According to r2SCAN+U, the (0001) surface of PbNiF₆ [No. 148] (a half-occupied layer of Ni termination above 3 F, from the bulk band edges) has an EA of 7.27 eV. At the HSE06 hybrid DFT level, the (210) surface of luzonite-type In3GaAs4 [P-43m] (ending in As over InGa, from the bulk band edges) shows an ionisation energy of 5.00 eV. At the r2SCAN with HSE06 band edges level, antisite Sc on the Bi sublattice (ScBi) in monoclinic bismuth scandium oxide (remark: further charges may be stable) shows a trap level Et − Ev (0/2-) of 3.53 eV and a trap depth Ec − Et (0/2-) of 0.36 eV. At the r2SCAN+rVV10 level, the (001) surface of PrYbSe₃ [No. 63] (Se termination above Yb) shows a work function φ of 5.59 eV.